Computed values

Compound, Space group, Case, Theory, Total spin-up minus spin-down population of the Hf atoms [electrons], Total spin-up minus spin-down population of the O atoms [electrons], Total spin-up minus spin-down population of the Ta atoms [electrons]
monoclinic hafnium(IV) oxide, "P2_1/c, #14", "interstitial Ta atom, defect charge +2, electron spin 1/2, point symmetry ~C1", r2SCAN on HSE06 geometries, 0.23, 0.28, 0.49